Crystal, Method, Remark, n-type SBH [eV], p-type SBH [eV]
tetragonal MoO2(101) contact to CaNb2O4(010), r2SCAN+rVV10 with HSE06 band edges, this method failed a lab check: a barrier's change between two metals on one substrate, 2.04, 0.0533